crystal, space group, system, functional, remark, result
gas-phase conversion of SnCl3F to SnCl2F2 via protonolysis by HF with release of HCl, -, -, ωB97X-D3(BJ), -, r_Sn–F (new bond in product 1) 1.89 Å; Mayer bond order (MBO) of the newly formed Sn–F bond in the first product 0.88; Hirshfeld charge of Sn in the first product 0.75 e; new H–Cl bond length in the second product 1.28 Å; MBO of the newly formed H–Cl bond in product 2 0.99
WS2, -, "recoiling W atom, 2H polytype, coordinated by 6 S, 150-atom supercell, T = 0 K, r2SCAN+rVV10 lattice parameters, recoil direction about 3° from [-1010] and 38° from the direction to a bonded neighbor, impact parameter 1.5 Å with the S atom 1.9 Å ahead, single trajectory at a recoil energy of 32.6 eV", r²SCAN molecular dynamics, "may be off, as a trajectory didn't conserve energy well", PKA displacement at t = 1060.04 fs 3.39 Å
cleavage of the Si–Si bond in the Si cluster model Si(SiH3)(OH)2-SiH3 by aqueous HF2⁻, -, "with 4 extra explicit water molecules and 1 M etchant, via an associative route", PBE0-D3(BJ)/SMD//B3LYP-D4, this method missed its lab check, "Gibbs free energy of intermediate 3 (bond cleaved, new group on the central atom) relative to the separated reactants at 25 °C 29.6 kJ/mol; ΔG of the product complex vs. separated reactants (25 °C) -86.4 kJ/mol"
HfZrO4, "Pc, no. 7", "Al(Zr)-Si(Hf) complex, polar orthorhombic phase, Hf and Zr in alternate (001) planes, charge 0, spin 1/2, about C1 symmetry, nucleus: O with 2 Hf at 2.00 to 2.21 Å and 1 Zr at 2.14 Å, 2.87 Å from the atom with the most spin", r²SCAN on HSE06 geometries, "a lower, rearranged state exists; in a test radical the isotropic part was over 25% off the all-electron value", ¹⁷O isotropic hyperfine coupling constant -6.22 MHz; ¹⁷O anisotropic hfi parameter (A∥ − a)/2 -5.03 MHz
the reaction Zr(CH3CH(CH2)CH3)Cp2Cl* → Zr(CH3C(CH2)CH3)Cp2Cl* + H* on Al-terminated D023-ZrAl3(110), -, -, optB88-vdW//rev-vdW-DF2, the same calculation in rev-vdW-DF2 missed its lab check, energy barrier for the surface reaction from the adsorbed initial state 1.10 eV
amorphous ternary oxide containing indium and gallium in a mole ratio of 3 to 1, -, "O atom (bonded to 4 In; 2.83 Å from the defect) at interstitial H (charge -1; as H on metal; nearest metals In at 1.9 Å, In at 2.0 Å, Ga at 2.7 Å, In at 3.2 Å and In at 3.2 Å)", LAK on r²SCAN geometries, such values missed their lab check; a learned potential made the glass; usually not the lowest form at this charge; includes a lasting rearrangement of the glass, nuclear quadrupole coupling constant C_Q of ¹⁷O -0.85 MHz
amorphous ternary oxide containing indium and gallium in a mole ratio of 1 to 5, -, "O atom (bonded to 3 Ga; to 2 Ga without the defect; 3.55 Å from the defect) at an O vacancy (charge +2; the missing O was bonded to 3 Ga; nearest metals Ga at 1.4 Å, Ga at 2.2 Å, Ga at 2.4 Å, Ga at 3.4 Å and Ga at 3.5 Å)", r2SCAN, such values missed their lab check; a learned potential made the glass; the structure isn't a minimum in HSE06; includes a lasting rearrangement of the glass, nuclear quadrupole coupling constant C_Q of ¹⁷O 4.92 MHz; asymmetry ηQ of the quadrupole coupling tensor 0.49
an interstitial O2 molecule in amorphous In-Zn oxide (In:Zn = 1:2), -, "at a site beside a void where it rests at charge 0 as a triplet O2 molecule, with O bonded to Zn at 2.25 Å, Zn at 2.41 Å, and O bonded to no metal, Fermi level at the conduction band minimum, against O2 gas", DD-PBE0, "a learned potential made the glass; not checked against measurements, and a related check on crystals missed; without dispersion; one site in one model; includes a lasting rearrangement of the glass", "defect formation energy, q = -1 0.56 eV"
Mg-substituted rocksalt SrO (1 Mg_Sr per 16-f.u. cell), -, "R3m, cell relaxed at zero pressure, pseudocubic frame with a ≤ b ≤ c", PBEsol on r²SCAN+rVV10 geometries, this method missed its lab check, electronic dielectric constant along a 3.86; high-frequency dielectric constant along b 3.86; ε∞ (E ∥ c) 3.86
Zr2Al2O7 (amorphous), -, "reaction Al-O + H2 → Al-H + H-O of one molecule with one Al-O bond, at one 1.81 Å bond picked for a low product, with the attacked Al bonded to 5 O, and the leaving O to 2 Al and 1 Zr at angles of 104° and 136° to the bond, at the transition state", r²SCAN+rVV10, a learned potential made the glass; the attacked bond doesn't fully break, partial-Hessian imaginary frequency (remaining host atoms fixed) 383 cm^-1; Al···O separation of the attacked centre and the leaving atom 2.45 Å; interatomic distance from the attacked Al center to the attacking H of the reacting molecule 1.71 Å; distance between the molecule's attacking and transferred hydrogen atoms 0.97 Å; distance between the leaving-group oxygen and the transferring hydrogen 1.23 Å
wurtzite AlN co-doped with Mg (16.7% of cation sites) and Ti (16.7% of cation sites), -, "(0001) film, in-plane biaxial strain +3%, a single quasi-random Al32Mg8Ti8N48 configuration, best (lowest) unconstrained path found for reversing P in 48 f.u.", r²SCAN+rVV10, -, transition-state cell volume normalized per cation site 22.14 Å3; ratio of lattice constants c/a at the transition state 1.448; theoretical bandgap energy (at the transition state) 1.35 eV
one Ti atom adsorbed on the Ru(0001) slab with an applied equibiaxial tensile strain of 1.5%, -, -, transition-state theory on r²SCAN+rVV10, not checked against measurements, "surface-diffusion hop rate per path, lowest-barrier direction, 25 °C 1.1e+06 s⁻¹; surface-diffusion hop rate per path, lowest-barrier direction, 100 °C 2.3e+07 s⁻¹; surface-diffusion hop rate per path, lowest-barrier direction, 250 °C 7.4e+08 s⁻¹; surface-diffusion hop rate per path, lowest-barrier direction, 400 °C 5e+09 s⁻¹"
pristine NiSi(010) in the Pnma setting with b as the smallest lattice parameter, -, "surface Si atom (bonded to 4 Ni and Si, and to Hf and I of the adsorbate; 0.1 Å below the adsorbate-free surface's top heavy atom) beside intact adsorbed HfI4, adsorbate coverage of 0.89 per nm²", RPBE ΔSCF on r²SCAN+rVV10 geometries, "its lab check passed, but had no case like this; the thin slab distorts; the surface is metastable, as it has a lower form; partly dissociated, with a bond stretched by over 18%; at best metastable, as a reacted form is lower", BE(Si 2p3/2) relative to the Fermi edge with single-line experimental calibration 99.42 eV; Si 2p3/2 binding energy shift relative to the substrate peak -0.26 eV
B3-type Al0.75Sc0.25N with cation-site occupancies of 4.17% Mg and 4.17% Hf, -, "unstressed, disorder represented by a single Al32Sc12Hf2Mg2N48 quasirandom cell", r²SCAN+rVV10, not checked against measurements, a-axis length 4.527 Å
bare Ti(0001), -, "C atom (in C2H6N; bonded to 3 H and N) of reacted SiMe2(NMe2)2 (split into C4H10NSi (on Ti), 2 × H (on Ti) and C2H6N (on Ti)), coverage 0.84 per nm²", RPBE ΔSCF on r²SCAN+rVV10 geometries, not checked against measurements; other products may be lower, "EB(C 1s) + Φ(adsorbate-free surface) − EB(C 1s, C bonded to 3 H and N in SiMe2(NMe2)2 gas) -1.02 eV"
gaseous MeCN, -, name: acetonitrile, binary-encounter-Bethe (BEB) theory on G0W0 levels//ωB97X-D3(BJ), not checked against measurements, electron-impact TICS at 15 eV 0.414 Å²; electron-impact TICS at 20 eV 1.66 Å²; electron-impact TICS at 30 eV 3.74 Å²; electron-impact TICS at 50 eV 5.63 Å²; electron-impact TICS at 70 eV 6.13 Å²; electron-impact TICS at 100 eV 6.09 Å²